According to r²SCAN+rVV10, Cs3GeCl7 [P4/mbm] has an electron DOS effective mass of 2.7 m0, a conduction band effective density of states Nc at 300 K of 1.1e+20 cm⁻³, an energy difference between the first and second conduction bands of 0.00 eV, a mh of 4.2 m0, a valence-band density-of-states effective mass of 20 m0 and an effective density of states at the valence band edge at 300 K of 2.3e+21 cm⁻³. According to r²SCAN+U, perovskite manganese titanate has a pressure coefficient of the band gap dE_g/dP of -11.5 meV/GPa, a calculated volumetric deformation potential of the energy gap of 2.35 eV, a calculated direct band gap deformation potential ∂Eg,dir/∂ln V of 1.97 eV, a log-log slope of magnetic moment versus volume of 0.11 and a hydrostatic bulk modulus of 205 GPa. Experiment gives it a bulk modulus of 227 GPa (perovskite, GdFeO3 type (MnTiO3 III), isothermal, compressibility). According to r²SCAN, monoclinic In8Ga2Bi [No. 12] has a mass density of 7.40 g/cm³. At the r²SCAN level, Cm2O2S [P-3m1] shows an electron DOS effective mass of 1.0 m0, a conduction band effective density of states Nc at 300 K of 2.6e+19 cm⁻³, an energy of the next same-spin conduction band above the lowest conduction band of 0.16 eV, a mh of 1.7 m0, a valence-band density-of-states effective mass of 3.1 m0 and an effective density of states at the valence band edge at 300 K of 1.4e+20 cm⁻³. According to r²SCAN+rVV10, monoclinic C11H21NO7 [No. 4] has a number of 2p electrons per nitrogen atom in filled states of 3.8 and a N 2p-band center vs. VBM (occupied states) of -5.13 eV. According to r²SCAN+rVV10, the 119Sn Mössbauer resonance in orthorhombic Na2InSnCl5 [No. 36] has a Sn isomer shift δ (vs. CaSnO3 or SnO2) of 4.08 mm/s, a ΔEQ(Sn) of 0.63 mm/s, a Vzz at the Sn nucleus of -7.54 ×10²¹ V/m² and an EFG asymmetry (Sn) of 0.21. According to r²SCAN+rVV10, C6H8N10O10 [P-1] has a modulus of elasticity in shear of 11.9 GPa, a modulus of elasticity of 30.4 GPa, a ν of 0.28, a mass density of 1.92 g/cm³, a hydrostatic bulk modulus of 18.9 GPa and an AU of 3.0. At the r²SCAN level, tetragonal Zr3Ni4Bi4 [No. 121] shows a mh* (ab plane) of 0.47 m0 and a c-axis hole mass mh,c of 42 m0. According to r²SCAN, monoclinic ZrTiNi2Sn2 [No. 6] has a mean Bader effective charge QB of Zr of 1.55 e, a mean Bader effective charge QB of Ti of 1.40 e, a mean Bader effective charge QB of Ni of -1.15 e and a mean Bader effective charge QB of Sn of -0.33 e. According to r²SCAN+rVV10, tetragonal RbK4I4Br [No. 87] has a number of 4p electrons per rubidium atom in filled states of 6.0, a Rb 4p-band center vs. VBM (occupied states) of -9.29 eV, a number of 3p electrons per potassium atom in filled states of 6.0, a K 3p-band center vs. VBM (occupied states) of -12.21 eV, a number of 5p electrons per iodine atom in filled states of 5.7 and an I 5p-band center vs. VBM (occupied states) of -0.52 eV. At the r²SCAN level, orthorhombic ZnGaON [No. 29] shows a mean Bader effective charge QB of Zn of 1.23 e, a mean Bader effective charge QB of Ga of 1.71 e, a mean Bader effective charge QB of O of -1.31 e and a mean Bader effective charge QB of N of -1.63 e. At the r²SCAN level, TbFeSi [P4/nmm] shows a real part ε1 of the complex permittivity for 633 nm light of 0.34 and an imaginary dielectric function ε2(633 nm) of 15.